DFT results

| crystal | symmetry | case | functional | remark | result | experiment |
|---|---|---|---|---|---|---|
| TaPt₂Al₅ | I4/mmm | - | LDA (VWN) | - | density of states within about 0.2 eV of the Fermi energy 0.310 states/eV per atom | - |
| YbI₂ | Pnnm | - | r²SCAN | doubtful: two programs disagree under PBEsol; 4f levels left out | calculated minimum direct band gap 4.080 eV | - |
| Mo4IrCoSi2 | P-4m2 | - | r²SCAN | - | calculated energy band gap 0.0 eV | - |
| full-Heusler TiFe₂Si | - | - | PBEsol | - | Hill-averaged Poisson ratio 0.241; aggregate compressional wave velocity VP 8.155 km/s; polycrystalline transverse sound velocity 4.766 km/s; elastic Debye temperature θD 702.5 K | - |
| Ba₃Sr₃Pb₂SbGe₃ | C2 | +1% biaxial strain in the (010) plane | PBEsol | - | density of states within about 0.4 eV of the Fermi energy 0.549 states/eV per atom; energy relative to the unstrained structure 1.546 meV/atom; mean biaxial stress (tension positive) 0.702 GPa | - |
| MnIr₂ | Cmcm | - | SevenNet-0 (machine-learned potential) | not the ground state | K0 259 GPa | - |
| IrIn₂ | Fddd | -2.25% uniaxial strain along [100] | MACE-MPA-0 (machine-learned potential) | - | V/N 20 Å^3/atom | - |
| TaV₂Ni₆Cd₃ | Cmmm | - | r²SCAN | - | V/N 14 Å^3/atom | - |
| Fe6CoNi | P-6m2 | - | r²SCAN | doubtful | spin polarization near EF -75.04 % | - |
| ZrCo₅ | F-43m | -3.6% uniaxial strain along [111] | HSE06 | - | magnetic moment per atom 1.3 μB per atom | - |
| C2H8ClNOGe | P-1 | - | HSE06+D3(BJ) | - | calculated minimum direct band gap 5.405 eV | - |
| IrPd₅Si₃ | I-4m2 | - | HSE06 | without LO-TO splitting | highest Γ-point phonon frequency 400 cm⁻¹ | - |
| Co₄NiAl₃ | P4mm | +2.25% shear strain between [001] and [100] | r²SCAN | - | magnetic moment per atom 0.7 μB per atom | - |
| CsGeTaS₅ | P-1 | at 2 GPa | r²SCAN | doubtful | direction-averaged hole mass mh (harmonic mean) 0.661 m₀ | - |
| C₄H₆N₆O₃ | C2/c | - | HSE06+D3 | - | calculated minimum direct band gap 3.444 eV | - |
| PtSnMoS₆ | P3m1 | on the lattice of PtSnMoSe6 | vdW-DF-C09 | - | density of states within about 0.2 eV of the Fermi energy 0.337 states/eV per atom | - |
| Ba2NCl | R-3m | - | r²SCAN | - | me* 0.57 m₀ | - |
| InGa₂NAsP | Pm | Pm order with 67% unlike pairs | MACE-MPA-0 (machine-learned potential) | - | V/N 20 Å^3/atom | - |
| Ti₃MnFe₂ | P4/mmm | - | LDA (VWN) | doubtful | magnetic moment per atom 0.0 μB per atom | - |
| Pb4Zn4Se2Te3S3 | Pm | on the lattice of Pb4Sn4Se2Te3S3 | HSE06 | doubtful: a control may not isolate what it is meant to, or may not be quite as described | calculated minimum direct band gap 1.177 eV | - |
| Pb₃Nb₂HfO₉ | P-3m1 | - | HSE06 | - | density of states within about 0.4 eV of the Fermi energy 0.214 states/eV per atom | - |
| Zn₅S₂Se₂Te | P-1 | - | PBEsol | - | mass per unit volume 6.023 g cm⁻³; average nearest-neighbor distance 2.491 angstrom; unit-cell edge length a 3.715 angstrom; lattice parameter b 6.486 angstrom; c 8.376 angstrom; average distance from the Zn site to its 6 nearest neighbors 2.663 angstrom | - |
| MoSe₂ | P-6m2 | at 4 GPa | HSE06+D3 | - | unit-cell edge length a 3.222 angstrom; c 19.18 angstrom; mass per unit volume 7.335 g cm⁻³; average nearest-neighbor distance 2.491 angstrom; distance from molybdenum to the closest atom in its first coordination shell 2.491 angstrom; distance from molybdenum to the furthest atom in its first coordination sphere 2.492 angstrom | MoSe2 (2H, P63/mmc) at ambient pressure: density = 6.98 g/cm³ |
| W₂CoB₂ | P4/mbm | - | PBEsol+SOC | - | density of states within about 0.2 eV of the Fermi energy 0.647 states/eV per atom | - |